First-principles data

monoclinic HfO₂, nitrogen interstitial (Nᵢ), spin magnetic moments of 1 and 0 μB in charge states 0 and -1, respectively
functional: r2SCAN + one-dimensional multiphonon theory with HSE06 coupling
remark: the host also self-traps holes; from an extrapolated curve; other routes probably dominate; near or past the s-wave limit, so it only shows fast capture; depends on where the coupling is taken; such values missed their lab check badly, and real capture can be far faster
direct multiphonon capture cross-section at 300 K (hole capture at charge -1): 5.8e-14 cm²

sinoite (Si₂N₂O), substitutional tin impurity at the silicon site (Sn_{Si}), spin magnetic moments of 1 and 0 μB in charge states -1 and -2, respectively
functional: r2SCAN + one-dimensional multiphonon theory with HSE06 coupling
remark: one charge is never the lowest (negative U); one vibration describes it poorly; other routes probably dominate; such values missed their lab check badly, and real capture can be far faster
direct multiphonon capture cross-section at 300 K (hole capture at charge -2): 4.1e-19 cm²